{"compound": "gaseous C2H3", "system": "name: vinyl radical", "method": "ωB97M-V//ωB97X-D3(BJ)", "change in the cation's energy on relaxing from the neutral's geometry [eV]": -0.92, "change in the anion's energy on relaxing from the neutral's geometry [eV]": -0.52}
{"compound": "gaseous Cu(NMe2)2", "system": "name: bis(dimethylamido)copper", "method": "ωB97M-V//ωB97X-D3(BJ)", "remark": "a ground state's spin is unsure; spin-contaminated", "change in the cation's energy on relaxing from the neutral's geometry [eV]": -0.08}
{"compound": "gaseous Mg(vinyl)Cl", "system": "name: chloro(vinyl)magnesium", "method": "ωB97M-V//ωB97X-D3(BJ)", "change in the cation's energy on relaxing from the neutral's geometry [eV]": -0.91}
{"compound": "gaseous InS", "system": "name: indium monosulfide", "method": "ωB97M-V//ωB97X-D3(BJ)", "change in the cation's energy on relaxing from the neutral's geometry [eV]": -0.42, "change in the anion's energy on relaxing from the neutral's geometry [eV]": -0.01}